## (3 1 1)-oriented GaCr₄S₈ surface (F4̄3m), Cr-terminated, with 2 S (out of 3 S) and Cr beneath
r²SCAN results
E_vac − EF: 4.92 eV

## orthorhombic Bi₂WO₆ (Pca2₁), Pb_Bi center, 4a site at (0.02, 0.08, 0)
HSE results
(1+/1-) CTL above the VBM: 1.12 eV
(1+/1-) CTL below the CBM: 2.24 eV